Simulation summary

Calculations on interstitial O near the a-La$_2$O$_3$/a-SiO$_2$ interface (3.2 Å into the amorphous La2O3 from interface 1, bonded to 4 La + 1 O at charge +2, bonded to 4 La at charge -2) with HISS (remark: one site in one model; includes a wider rearrangement of the stack; the defect moves or rebonds away from this site; not converged with the cell's size; its depth differs with its charge; the same calculation in HSE06 missed its lab check) yield a (+2/-2) charge transition level above the VBM of amorphous La$_2$O$_3$ of 1.99 eV.